Calculated properties

compound; space group; system; functional; remark; lowest principal value of the elastic dipole (positive if it expands the crystal) (charge -1, Fermi level at the valence band top) [eV]; middle principal value of the elastic dipole (positive if it expands the crystal) (charge -1, Fermi level at the valence band top) [eV]; highest principal value of the elastic dipole (positive if it expands the crystal) (charge -1, Fermi level at the valence band top) [eV]
cubic In2O3; -; Mg_In-V_In associate, in its lowest form at each charge; r2SCAN; "the supercell may bias an open shell's anisotropy; not checked against measurements"; -8.8; -1.0; 0.9
alpha-quartz SiO2; P3221, #154; Al_Si-Al_Si associate, in its lowest form at each charge; r2SCAN; "the supercell may bias an open shell's anisotropy; not checked against measurements"; 0.4; 4.7; 7.2